crystal	space group	case	functional	remark	result
cubic zirconium nitride (ZrN)	Fm-3m	dissolved Be, rich limits from the elemental reference phases or the onset of spontaneous vacancy formation, neglecting secondary compound phases	RPBE on r²SCAN geometries	the same calculation in r2SCAN missed its lab check	equilibrium activation energy of diffusion by Zr vacancies, from its most stable site (Zr-rich) 5.43 eV; equilibrium activation energy of diffusion by N vacancies, from its most stable site (Zr-rich) 3.03 eV; equilibrium activation energy of diffusion by Zr vacancies, from its most stable site (N-rich) 2.61 eV; equilibrium activation energy of diffusion by N vacancies, from its most stable site (N-rich) 8.10 eV
hexagonal zirconium boride (ZrB2)	P6/mmm	dissolved La, rich limits from the elemental reference phases or the onset of spontaneous vacancy formation, neglecting secondary compound phases	optB86b-vdW on r²SCAN geometries	the same calculation in r2SCAN missed its lab check; may not be converged with the cell's size; this route is in doubt	equilibrium activation energy of diffusion by Zr vacancies, from its most stable site (Zr-rich) 11.15 eV; equilibrium activation energy of diffusion by Zr vacancies, from its most stable site (B-rich) 7.99 eV
ZrSi2	Cmcm	dissolved Ru, rich limits set by the pure elements or spontaneous vacancies, ignoring other compounds	r²SCAN	this method missed its lab check	equilibrium activation energy of diffusion by Zr vacancies, from its most stable site (Zr-rich) 9.91 eV; equilibrium activation energy of diffusion by Zr vacancies, from its most stable site (Si-rich) 6.74 eV